We ran PBE on Mg2CdHgTe4 (Cm) (-1% biaxial strain in the (010) plane) and found that its computed direct band gap is 0.905 eV.